Computed values

## Mg3Pb4S3Se4 [R3m], +2.25% shear strain between [11-20] and [0001]
PET-OMAD-S (machine-learned potential) results
E$_{strain}$: 1.593 meV/atom
shearing stress (τ): 0.959 GPa